Calculated properties

According to PBEsol+D3(BJ), In$_{3}$GaP$_{4}$ (space group R3m) (ε$_{biax}$ = -2.4% in the (0001) plane) has an electron effective mass of 0.09 m_e.
According to DFT-PBE, BaSrTi$_{2}$O$_{6}$ (BST50) (space group Cm) (ε$_{biax}$ = -3% in the (001) plane) (remark: doubtful) has an electron effective mass of 0.65 m_e.